1. an O vacancy near the interface of amorphous ZrO2 on amorphous Al2O3, 0.1 Å into the amorphous Al2O3 from interface 1, at a site bonded to 2 Al + 1 Zr: HISS (remark: one site in one model; a metastable level in HSE06; the glass itself may hold the carrier; includes a wider rearrangement of the stack; not converged with the cell's size; a lower structure may be missing; the same calculation in HSE06 missed its lab check) transition level above valence band of amorphous ZrO2 (+2/+1) 5.33 eV
2. near-interfacial V_O defect with one N atom added, a-ZrO2 on a-SiO2, z = 1.2 Å into amorphous ZrO2, with z = 0 at interface 1: r²SCAN (remark: one site in one model; a metastable level in HSE06; the defect moves or rebonds away from this site; includes a wider rearrangement of the stack; the same calculation in HSE06 missed its lab check) transition level above valence band of amorphous ZrO2 (+2/+1) 1.66 eV, transition level above valence band of amorphous ZrO2 (+1/0) 1.64 eV